Computed values

Calculations on ordered MgIn₀.₅Al₀.₅ in Pmmm, orthorhombic with DFT-r2SCAN yield a R(450 nm) of 86 %, a R(550 nm) of 82 %, a R(633 nm) of 81 % and a R(650 nm) of 81 %.
Calculations on Rb₄La₃ScSe₈ in R3̄m, rhombohedral with r2SCAN+rVV10 yield a V/N of 32.1 A^3/atom.